Relaxed structures from a DFT study of N on As's site at the Ga core of the 90° Shockley partial in GaAs (F-43m)

They can include metastable forms and reference structures, such as a clean host or a free molecule. Learned potentials proposed many of the starting structures, and made any amorphous part.

The defect in the dipole's cell (As287Ga288N, charge -2), relaxed in r2SCAN:
576
Lattice="19.6274 -19.6999 0.0151 21.968 19.6999 -0.0305 0 0 16.0337" pbc="T T T"
As 20.432 -16.827 0.015
Ga 22.723 -15.999 0.013
As 15.674 -13.531 0.014
As 22.622 -13.543 0.01
Ga 17.996 -12.712 0.015
Ga 24.908 -12.695 0.008
As 24.876 -10.252 0.005
As 10.979 -10.24 0.023
As 17.968 -10.25 0.012
Ga 13.303 -9.381 0.013
Ga 20.289 -9.435 0.01
As 20.326 -6.976 0.011
As 27.188 -7.01 0.002
Ga 22.646 -6.153 0.009
Ga 29.49 -6.223 0.016
Ga 8.598 -6.105 0.011
Ga 15.702 -6.137 0.007
As 29.521 -3.784 0.002
As 8.506 -3.652 0.017
As 22.767 -3.694 0.01
Ga 3.813 -2.87 0.012
Ga 18.195 -2.868 0.01
Ga 25.094 -2.869 0.005
As 18.485 -0.421 0.037
Ga 1.111 0.413 0.017
Ga 7.915 0.375 0.046
Ga 20.824 0.415 0.014
As 35.434 2.815 0.003
As 21.129 2.864 0.009
As 14.309 2.963 0.025
Ga 16.601 3.724 0.018
Ga 23.469 3.698 0.006
Ga 37.738 3.703 -0.007
As 30.601 6.11 0.015
As 16.693 6.164 0.013
As 23.579 6.156 0.003
Ga 18.989 6.982 0.003
Ga 25.914 6.97 0.005
Ga 32.941 6.961 0.003
As 12.13 9.406 -0.009
As 19.015 9.431 0.002
As 25.947 9.434 -0.002
Ga 14.431 10.198 0.014
Ga 21.314 10.261 -0.005
Ga 28.274 10.262 0.005
As 14.406 12.63 0.038
As 21.278 12.716 -0.011
As 28.25 12.728 -0.008
Ga 16.676 13.492 -0.012
Ga 23.581 13.542 -0.014
As 23.476 15.997 -0.023
Ga 18.841 16.809 -0.023
Ga 31.813 -3.019 0.126
As 3.449 -0.419 0.066
Ga 30.595 3.618 0.055
Ga 13.834 0.58 0.376
As 32.299 -0.662 0.468
Ga 11.674 0.494 1.671
As 12.258 -3.45 1.852
As 34.671 -0.53 1.906
As 16.975 -16.82 2.018
Ga 19.277 -15.99 2.019
As 19.169 -13.534 2.016
As 26.052 -13.523 1.998
Ga 14.466 -12.738 2.02
Ga 21.474 -12.715 2.013
As 21.441 -10.26 2.012
As 28.309 -10.264 1.993
As 14.465 -10.248 2.012
Ga 30.615 -9.494 2.006
Ga 9.821 -9.367 2.03
Ga 16.802 -9.429 2.019
Ga 23.745 -9.433 2.012
As 30.605 -7.069 2.012
As 16.843 -6.961 2.024
As 23.774 -6.981 2.012
As 9.832 -6.863 2.018
Ga 19.182 -6.151 2.018
Ga 26.08 -6.166 2.007
Ga 12.164 -5.972 1.982
As 5.028 -3.67 2.023
As 19.309 -3.692 2.026
As 26.18 -3.713 2.011
Ga 21.649 -2.86 2.014
Ga 28.493 -2.913 2.02
Ga 35.114 -2.927 2.004
Ga 14.715 -2.819 1.969
As 28.792 -0.459 1.995
As 21.967 -0.411 2.005
Ga 24.342 0.415 1.966
Ga 39.289 0.421 1.98
As 4.243 2.875 2.004
As 10.952 2.874 1.971
As 17.697 2.856 2.016
As 24.638 2.867 1.997
Ga 34.164 3.559 2.014
Ga 6.509 3.732 1.976
Ga 20.005 3.692 2.014
Ga 27.022 3.656 2.009
Ga 13.182 3.809 2.006
As 20.119 6.148 2.007
As 27.092 6.135 2.001
As 34.104 6.073 1.998
As 13.258 6.227 2.011
Ga 29.443 6.946 2.033
Ga 8.707 7.004 1.954
Ga 15.563 6.976 2.015
Ga 22.432 6.982 2.006
As 15.576 9.413 2.02
As 22.47 9.442 2.001
As 29.468 9.442 2.009
Ga 17.863 10.244 2.005
Ga 24.786 10.271 2
As 17.827 12.692 1.998
As 24.762 12.732 1.994
Ga 20.112 13.527 1.993
Ga 27.08 13.572 2
As 20.006 15.978 1.98
Ga 22.285 16.816 1.979
As 21.979 19.274 1.984
Ga 32.898 -6.289 2.072
As 32.887 -3.877 2.124
Ga 7.35 -2.795 2.077
As 15.158 -0.421 2.149
Ga 4.627 0.427 2.057
Ga 17.456 0.404 2.085
As 31.721 2.769 2.086
As 6.995 -0.349 2.163
Ga 31.114 0.364 2.287
N 11.829 -0.329 3.675
Ga 11.411 -2.314 3.859
Ga 35.836 0.392 3.876
As 20.439 -16.824 4.022
Ga 22.729 -15.992 4.023
As 15.68 -13.534 4.019
As 22.622 -13.541 4.018
Ga 18 -12.715 4.019
Ga 24.915 -12.721 4.012
As 10.98 -10.251 4.024
As 17.974 -10.255 4.018
As 24.873 -10.273 4.013
Ga 27.169 -9.466 4.002
Ga 13.298 -9.372 4.004
Ga 20.293 -9.438 4.017
As 20.331 -6.982 4.017
As 27.17 -7.032 4.011
As 13.328 -6.873 3.981
Ga 29.472 -6.274 4.012
Ga 22.647 -6.152 4.016
Ga 15.689 -6.103 4.028
Ga 8.701 -5.913 4.017
As 29.495 -3.86 4.019
As 36.242 -3.753 4.011
As 22.768 -3.698 4.014
As 15.778 -3.643 4.042
As 8.791 -3.381 4.01
Ga 3.79 -2.879 4.017
Ga 18.157 -2.857 4.027
Ga 25.088 -2.871 4.017
As 3.455 -0.422 4.019
As 25.375 -0.423 4.004
As 38.198 -0.425 3.98
Ga 13.732 0.289 4.033
Ga 1.138 0.42 4.003
Ga 20.852 0.417 4.035
Ga 27.717 0.357 4.034
As 14.23 2.793 3.963
As 28.153 2.814 4.033
As 35.432 2.843 4.008
As 21.146 2.869 4.01
As 7.609 2.971 4.001
Ga 16.535 3.641 4.005
Ga 23.488 3.698 4.004
Ga 37.747 3.702 3.989
Ga 9.872 3.824 3.963
As 16.66 6.108 4.012
As 9.85 6.246 3.96
As 23.597 6.165 4.002
Ga 18.963 6.948 4.008
Ga 32.939 6.947 4.004
Ga 12.14 7.027 4.012
Ga 25.933 6.993 4
As 19.002 9.405 4.004
As 12.132 9.451 4.011
As 25.979 9.469 3.997
Ga 14.441 10.211 4.03
Ga 21.302 10.246 4.004
Ga 28.314 10.326 4.003
As 21.27 12.703 3.997
As 28.332 12.821 3.993
Ga 16.688 13.503 4.008
Ga 23.572 13.532 3.995
As 23.461 15.987 3.986
Ga 18.866 16.82 3.989
Ga 31.758 -3.037 4.12
As 18.503 -0.414 4.101
Ga 30.577 3.582 4.097
As 30.601 6.086 4.056
As 14.422 12.637 4.052
Ga 8.148 0.568 4.175
As 31.416 -0.659 4.483
Ga 10.511 0.475 4.979
As 28.965 -0.518 5.922
As 34.89 -0.46 5.936
As 10.973 2.827 5.871
As 16.969 -16.82 6.03
Ga 19.276 -15.994 6.029
As 19.166 -13.537 6.027
As 26.053 -13.512 6.025
Ga 14.5 -12.697 6.019
Ga 21.473 -12.719 6.025
As 21.437 -10.263 6.024
As 28.314 -10.254 6.009
As 14.479 -10.223 6.005
Ga 30.614 -9.466 6.029
Ga 9.818 -9.368 6.021
Ga 16.814 -9.423 6.019
Ga 23.741 -9.436 6.016
As 16.854 -6.965 6.017
As 23.767 -6.986 6.021
As 30.609 -7.039 6.03
As 9.83 -6.865 6.013
Ga 19.187 -6.154 6.021
Ga 26.073 -6.174 6.016
Ga 12.16 -5.977 5.964
As 5.026 -3.683 6.006
As 19.311 -3.701 6.018
As 26.164 -3.731 6.023
As 12.227 -3.453 5.957
Ga 21.647 -2.869 6.016
Ga 28.452 -2.888 5.99
Ga 35.099 -2.925 6.007
Ga 7.342 -2.793 5.968
As 6.836 -0.373 6.034
As 21.956 -0.421 6.026
Ga 4.535 0.423 6.027
Ga 24.278 0.426 6.007
Ga 39.322 0.425 5.977
As 4.24 2.881 6.011
As 17.671 2.859 6.015
As 24.618 2.876 6.014
Ga 6.508 3.743 6.015
Ga 13.224 3.711 5.965
Ga 19.998 3.682 6.007
Ga 26.986 3.696 6.008
Ga 34.231 3.678 6.027
As 20.116 6.143 6.01
As 13.259 6.158 5.993
As 27.077 6.163 6.011
As 34.15 6.15 6.009
Ga 8.712 7.01 5.977
Ga 15.555 6.957 6.016
Ga 22.432 6.974 6.004
Ga 29.426 6.972 6.03
As 15.575 9.399 6.028
As 22.471 9.435 6.004
As 29.462 9.459 6.012
Ga 17.868 10.227 6.008
Ga 24.788 10.263 6.001
As 17.84 12.672 6.002
As 24.761 12.723 5.995
Ga 20.12 13.529 6.004
Ga 27.078 13.563 5.988
As 20.02 15.984 5.996
Ga 22.302 16.824 5.997
As 22.035 19.287 5.999
Ga 32.907 -6.267 6.071
As 32.881 -3.841 6.115
Ga 14.64 -2.778 6.078
Ga 17.24 0.425 6.052
As 31.907 2.792 6.111
As 14.812 -0.327 6.17
Ga 32.615 0.399 6.296
As 10.29 -0.361 7.498
Ga 10.823 -2.731 7.904
Ga 27.747 0.38 7.863
Ga 35.955 0.387 7.92
Ga 9.892 3.717 7.898
As 20.445 -16.825 8.034
Ga 22.734 -15.997 8.032
As 15.676 -13.525 8.03
As 22.63 -13.539 8.028
Ga 17.999 -12.71 8.032
Ga 24.914 -12.687 8.019
As 10.974 -10.241 8.029
As 17.967 -10.249 8.03
As 24.885 -10.242 8.02
Ga 13.3 -9.385 8.002
Ga 20.288 -9.436 8.028
Ga 27.187 -9.432 8.011
As 20.32 -6.979 8.031
As 27.206 -6.988 8.019
As 13.335 -6.897 7.965
Ga 22.637 -6.156 8.025
Ga 29.51 -6.188 8.029
Ga 8.603 -6.094 8.025
Ga 15.695 -6.134 8.018
As 36.237 -3.789 8
As 15.831 -3.681 8.024
As 22.748 -3.7 8.028
As 29.555 -3.74 8.013
As 8.519 -3.64 8.011
Ga 3.836 -2.861 8.026
Ga 18.183 -2.865 8.023
Ga 25.064 -2.865 8.011
As 18.47 -0.418 8.005
As 25.377 -0.421 7.999
As 38.258 -0.432 7.995
Ga 7.999 0.4 8.018
Ga 20.806 0.419 8
As 28.148 2.832 7.996
As 35.446 2.827 8.021
As 7.637 2.87 7.995
As 21.125 2.867 8.017
As 14.35 2.994 8.01
Ga 16.63 3.748 8.025
Ga 23.465 3.699 8.013
Ga 37.754 3.713 8.011
As 30.595 6.089 8.026
As 9.855 6.166 7.95
As 16.71 6.183 8.023
As 23.578 6.159 8.015
Ga 12.141 6.976 7.993
Ga 19.003 6.992 8.017
Ga 25.912 6.977 8.017
Ga 32.928 6.959 8.007
As 12.135 9.407 8
As 19.025 9.439 8.017
As 25.948 9.441 8.012
Ga 14.432 10.206 8.033
Ga 21.324 10.265 8.01
Ga 28.276 10.268 8.017
As 21.29 12.72 8.007
As 28.255 12.735 8.002
Ga 16.691 13.472 8.003
Ga 23.593 13.547 8.003
As 23.496 16.003 7.997
Ga 18.859 16.801 8.002
As 3.523 -0.406 8.082
Ga 1.175 0.42 8.05
Ga 30.565 3.585 8.063
As 14.408 12.642 8.063
Ga 31.866 -3.012 8.173
Ga 13.885 0.612 8.313
As 32.412 -0.62 8.627
Ga 11.637 0.598 9.308
As 34.686 -0.606 9.762
As 12.235 -3.557 9.862
As 28.71 -0.459 9.93
As 10.967 2.917 9.913
As 16.986 -16.813 10.036
Ga 19.291 -15.987 10.038
As 19.172 -13.533 10.033
As 26.056 -13.516 10.008
Ga 14.459 -12.735 10.03
Ga 21.478 -12.716 10.031
As 21.44 -10.261 10.029
As 28.314 -10.277 10.002
As 14.453 -10.244 10.018
Ga 30.62 -9.511 10.016
Ga 9.813 -9.384 10.04
Ga 16.793 -9.43 10.034
Ga 23.745 -9.436 10.027
As 30.607 -7.086 10.016
As 16.829 -6.962 10.039
As 23.77 -6.985 10.027
As 9.827 -6.891 10.026
Ga 19.167 -6.151 10.033
Ga 26.077 -6.173 10.021
Ga 12.173 -6.036 9.957
As 5.044 -3.664 10.04
As 19.289 -3.691 10.043
As 26.161 -3.718 10.013
Ga 35.101 -3.02 10.01
Ga 21.625 -2.862 10.029
Ga 28.467 -2.919 10.012
Ga 14.676 -2.813 10.005
As 21.889 -0.409 10.029
Ga 24.237 0.425 9.988
Ga 39.302 0.432 10.007
As 4.254 2.866 10.018
As 17.707 2.865 10.029
As 24.612 2.869 10.017
Ga 34.142 3.565 10.015
Ga 6.508 3.743 9.981
Ga 20.011 3.696 10.029
Ga 26.997 3.667 10.013
Ga 13.208 3.811 9.991
As 27.078 6.14 10.019
As 34.092 6.076 10.006
As 13.271 6.23 10.02
As 20.125 6.153 10.024
Ga 29.432 6.938 10.037
Ga 8.718 6.988 9.955
Ga 15.575 6.981 10.027
Ga 22.436 6.985 10.022
As 15.584 9.415 10.034
As 22.474 9.444 10.018
As 29.46 9.431 10.02
Ga 17.872 10.244 10.023
Ga 24.79 10.273 10.016
As 17.835 12.691 10.02
As 24.769 12.735 10.012
Ga 20.121 13.526 10.012
Ga 27.088 13.574 10.012
As 20.017 15.979 10.004
Ga 22.298 16.818 9.998
As 21.996 19.277 10.002
Ga 32.893 -6.302 10.107
Ga 7.367 -2.788 10.063
As 15.2 -0.406 10.102
Ga 4.715 0.423 10.075
Ga 17.485 0.407 10.065
As 31.69 2.758 10.115
As 32.853 -3.876 10.198
As 7.116 -0.328 10.187
Ga 30.985 0.37 10.345
As 11.725 -0.358 11.664
Ga 11.183 -2.748 11.927
As 38.089 -0.427 11.938
Ga 27.633 0.383 11.929
Ga 35.692 0.403 11.917
Ga 9.859 3.793 11.945
As 20.447 -16.826 12.04
Ga 22.739 -16 12.04
As 15.666 -13.532 12.034
As 22.624 -13.549 12.034
Ga 17.993 -12.719 12.034
Ga 24.917 -12.728 12.027
As 10.976 -10.259 12.039
As 17.965 -10.259 12.032
As 24.869 -10.283 12.028
Ga 27.17 -9.497 12.018
Ga 13.297 -9.38 12.023
Ga 20.286 -9.441 12.031
As 27.16 -7.061 12.022
As 20.321 -6.983 12.031
As 13.315 -6.89 12.001
Ga 29.467 -6.336 12.02
Ga 22.637 -6.157 12.028
Ga 15.672 -6.108 12.045
Ga 8.673 -6.005 12.038
As 29.449 -3.924 12
As 36.227 -3.755 12.042
As 22.752 -3.701 12.025
As 8.701 -3.501 12.04
Ga 3.798 -2.877 12.031
Ga 18.146 -2.851 12.048
Ga 25.068 -2.877 12.014
As 3.477 -0.42 12.02
As 25.314 -0.422 12.005
Ga 1.15 0.418 12.017
As 28.134 2.819 12.038
As 14.275 2.86 11.984
As 21.134 2.869 12.036
As 35.41 2.855 12.007
As 7.583 2.978 12.015
Ga 16.57 3.676 12.027
Ga 23.473 3.7 12.025
Ga 37.744 3.702 11.998
As 16.679 6.131 12.03
As 9.852 6.221 11.964
As 23.589 6.163 12.025
Ga 32.933 6.943 12.021
Ga 12.142 7.008 12.025
Ga 18.978 6.961 12.027
Ga 25.923 6.987 12.021
As 12.132 9.434 12.026
As 19.01 9.415 12.025
As 25.967 9.458 12.018
Ga 14.441 10.191 12.045
Ga 21.309 10.251 12.022
Ga 28.3 10.298 12.018
As 21.275 12.707 12.018
As 28.307 12.783 12.011
Ga 16.685 13.495 12.029
Ga 23.577 13.534 12.012
As 23.468 15.989 12.005
Ga 18.848 16.819 11.997
As 15.765 -3.643 12.059
As 18.476 -0.407 12.127
Ga 14.026 0.386 12.084
Ga 20.821 0.418 12.073
Ga 30.56 3.605 12.115
As 30.587 6.096 12.069
As 14.424 12.617 12.072
Ga 31.666 -3.052 12.196
Ga 8.102 0.594 12.329
As 31.13 -0.645 12.643
Ga 10.332 0.601 13.425
As 28.863 -0.629 13.779
As 10.943 2.928 13.936
As 16.955 -16.822 14.038
Ga 19.268 -16.001 14.041
As 19.159 -13.542 14.041
As 26.049 -13.515 14.047
Ga 14.497 -12.692 14.044
Ga 21.468 -12.726 14.038
As 21.43 -10.27 14.037
As 28.315 -10.285 14.028
As 14.473 -10.215 14.034
Ga 30.612 -9.489 14.046
Ga 9.814 -9.393 14.044
Ga 16.811 -9.423 14.037
Ga 23.735 -9.45 14.031
As 30.6 -7.063 14.049
As 16.85 -6.964 14.033
As 23.754 -6.999 14.033
As 9.824 -6.902 14.042
Ga 19.185 -6.152 14.038
Ga 26.062 -6.207 14.027
Ga 12.165 -6.043 14.027
As 26.121 -3.76 14.025
As 5.003 -3.705 14.029
As 19.315 -3.697 14.034
As 12.215 -3.56 14.023
Ga 28.425 -3.033 13.992
Ga 21.652 -2.866 14.036
Ga 35.059 -2.918 14.029
Ga 7.311 -2.827 14.025
As 34.764 -0.458 13.967
Ga 24.288 0.428 14.038
Ga 39.237 0.417 13.968
As 4.238 2.872 14.034
As 17.669 2.857 14.046
As 24.611 2.876 14.034
Ga 6.503 3.747 14.04
Ga 13.232 3.705 14.003
Ga 19.993 3.682 14.038
Ga 26.977 3.687 14.023
As 20.113 6.142 14.033
As 13.259 6.154 14.019
As 27.074 6.154 14.03
As 34.148 6.153 14.026
Ga 8.72 6.973 13.999
Ga 15.556 6.952 14.036
Ga 22.429 6.972 14.028
As 15.577 9.391 14.046
As 22.466 9.431 14.026
As 29.454 9.449 14.031
Ga 17.865 10.23 14.028
Ga 24.782 10.254 14.023
As 17.833 12.678 14.026
As 24.752 12.713 14.016
Ga 20.114 13.533 14.018
Ga 27.068 13.541 14.011
As 20.007 15.99 14.007
Ga 22.289 16.827 14.005
As 21.977 19.287 13.981
Ga 32.897 -6.293 14.081
As 32.855 -3.868 14.131
Ga 14.622 -2.779 14.083
As 6.76 -0.42 14.101
As 21.958 -0.418 14.058
Ga 4.483 0.409 14.069
Ga 17.268 0.416 14.122
As 31.892 2.828 14.117
Ga 34.225 3.68 14.051
Ga 29.42 6.97 14.052
As 14.865 -0.331 14.263
Ga 32.467 0.42 14.35
As 10.249 -0.345 15.805
Ga 10.804 -2.74 15.919
Ga 27.906 0.398 15.949
Ga 27.179 -9.452 16.025
As 13.337 -6.892 16.033
As 36.215 -3.764 16.022
As 15.843 -3.687 16.021
As 25.499 -0.425 15.972
As 38.201 -0.43 16.002
Ga 35.862 0.349 16.011
As 28.187 2.849 16.001
As 7.623 2.856 16.019
Ga 9.877 3.71 15.981
As 9.849 6.159 16.004
Ga 12.134 6.975 16.018
